Calculated properties

LAK on r2SCAN geometries predicts that an O atom (bonded to 3 In, 1 Ga and 1 Zn; 3.94 Å from the defect) at an O vacancy (charge +2; the missing O was bonded to 1 In, 1 Ga and 2 Zn; nearest metals Zn at 1.9 Å, Ga at 2.1 Å, Zn at 2.5 Å, In at 3.0 Å and Ga at 3.1 Å) in amorphous InGaZnO4 (a-InGaZnO4) (remark: such values missed their lab check; a learned potential made the glass) has a ¹⁷O C_Q of 2.09 MHz.